K-Pt-Ga compound KPt<sub>4</sub>Ga<sub>4</sub> (space group I422, no. 97) by r2SCAN, for the best-conducting or the mean polarisation => lowest plasmon resonance energy (max-conductivity or avg. polarization) 11.71 eV
Sc-Ni-Ga compound ScNiGa<sub>5</sub> (space group P4/mmm, no. 123) by r2SCAN, for the best-conducting or the mean polarisation => lowest plasmon resonance energy (max-conductivity or avg. polarization) 14.91 eV
Pd-Hg-In compound Pd<sub>5</sub>HgIn<sub>4</sub> (space group P4/mmm, no. 123) by r2SCAN, for the best-conducting or the mean polarisation => lowest plasmon resonance energy (max-conductivity or avg. polarization) 11.33 eV
Li2CuSi2 (space group I41/amd), wavelength: 633, thickness: 10 by r2SCAN, for the best-conducting or the mean polarisation => lowest plasmon resonance energy (max-conductivity or avg. polarization) 16.07 eV
Pt-Zn-Sn compound PtZnSn (space group R-3m, no. 166) by r2SCAN+rVV10, for the best-conducting or the mean polarisation (remark: above a zero of ε1 at 2.92 eV that is too damped to count) => lowest plasmon resonance energy (max-conductivity or avg. polarization) 14.59 eV
Li-Cd-In compound Li<sub>2</sub>Cd<sub>2</sub>In (space group R-3m, no. 166) by r2SCAN, for the best-conducting or the mean polarisation => lowest plasmon resonance energy (max-conductivity or avg. polarization) 9.32 eV
Ba-Al compound BaAl<sub>4</sub> (space group I4/mmm, no. 139) by r2SCAN, for the best-conducting or the mean polarisation (remark: above a zero of ε1 at 1.21 eV that is too damped to count) => lowest plasmon resonance energy (max-conductivity or avg. polarization) 11.87 eV
lithium platinum boride LiPt<sub>2</sub>B<sub>2</sub> (space group I4/mmm, no. 139), wavelength: 633, thickness: 10 by PBEsol, for the best-conducting or the mean polarisation => lowest plasmon resonance energy (max-conductivity or avg. polarization) 22.29 eV